formula  symmetry  system  method  result
ZrPtZn  P-62m  lattice fixed to that of ZrPtAl  PBEsol+SOC  electronic density of states near the Fermi level (within about 0.2 eV) 0.652 states/eV per atom
Rh2CuGe  Fm-3m  -  rMS-RPBEl  electronic density of states near the Fermi level (within about 0.2 eV) 0.378 states/eV per atom; mean magnitude of the group velocity on the Fermi surface 5.333 10⁵ m/s
Si3C2Ge  I-4m2  +3% (100) biaxial strain, out-of-plane dimension fixed  LDA  electronic density of states near the Fermi level (within about 0.2 eV) 0.168 states/eV per atom
BaMn2PAs  I4mm  -  WC  electronic density of states near the Fermi level (within about 0.2 eV) 0.624 states/eV per atom; spin polarization P close to the Fermi level -25.40 %; max. atomic spin moment ms 1.556 μ_B